Calculated properties

Task: estimate the HSE result for an O atom occupying a N lattice site paired with a C atom occupying a N lattice site in zincblende boron nitride (charge +1, spin 1/2, about C1 symmetry, nucleus: B with 3 N at 1.56 to 1.59 Å and 1 C at 1.57 Å, 1.57 Å from the atom with the most spin).
Answer: ¹¹B quadrupolar coupling constant CQ -1.15 MHz, quadrupole asymmetry parameter 0.29, spin density integrated over the atom's Voronoi cell 0.003 electrons, s contribution to the site's PAW-sphere spin magnetisation -0.002 electrons and p contribution to the site's PAW-sphere spin magnetisation -0.002 electrons